With r2SCAN meta-GGA, we obtain for VRhPdZn in P4mm a states at the Fermi level of 0.44 per eV per atom.
Calculations on K2N3 in Fdd2 with r2SCAN+rVV10 yield a states at the Fermi level of 0.19 per eV per atom.
With r2SCAN meta-GGA, we obtain for ZrNiRuGa in F-43m a states at the Fermi level of 0.57 per eV per atom.
With r2SCAN meta-GGA, we obtain for Nb3Ru in P4/mmm a states at the Fermi level of 0.47 per eV per atom.
With r2SCAN+U+rVV10, we obtain for CuMn3O8 in R-3m a states at the Fermi level of 0.18 per eV per atom.
Calculations on Ta2V4Ga3N3 in C2/c with r2SCAN meta-GGA yield a states at the Fermi level of 0.43 per eV per atom.
With r2SCAN meta-GGA, we obtain for Ag4Te in I4/m a states at the Fermi level of 0.14 per eV per atom.
Calculations on MgRhCuGa in F-43m with r2SCAN meta-GGA yield a states at the Fermi level of 0.42 per eV per atom.
With r2SCAN meta-GGA, we obtain for Mg5Pd2AuIn2 in P4/mbm a states at the Fermi level of 0.33 per eV per atom.
With r2SCAN meta-GGA, we obtain for LaFe2Al9 in P6/mmm a states at the Fermi level of 0.32 per eV per atom.
With r2SCAN meta-GGA, we obtain for SrAg3Al in Cmcm a states at the Fermi level of 0.37 per eV per atom.
With r2SCAN+rVV10, we obtain for Y2SnSe in I4_1/amd a states at the Fermi level of 0.17 per eV per atom.